According to r²SCAN+rVV10, the reaction Ga-O + CH3OH → Ga-OCH3 + H-O of one molecule with one Ga-O bond in amorphous phase of InGaZnO₄ (at one 1.84 Å bond picked for a low product, with the attacked Ga bonded to 4 O, and the leaving O to 2 Ga and 1 Zn at angles of 111° and 123° to the bond, before the molecule comes) (remark: a learned potential made the glass) has a net Bader charge of the gallium atom under attack of 1.89 e and a net Bader charge on the departing O of -1.30 e.